{"formula": "SiH2(NMe2)2 adsorbed on bare cubic TaN(100), distorted", "case": "coverage 0.65 per nm², intact", "xc": "r²SCAN+rVV10", "remark": "the thin slab distorts; the surface is metastable, as it has a lower form", "shortest bond from adsorbate N to surface Ta [Å]": 2.46, "shortest bond from adsorbate H to surface Ta [Å]": 2.04, "shortest bond from adsorbate Si to surface N [Å]": 1.74, "largest change in Si-H bond length on adsorption [Å]": 0.131, "largest change in Si-N bond length on adsorption [Å]": 0.109, "largest change in C-N bond length on adsorption [Å]": 0.032}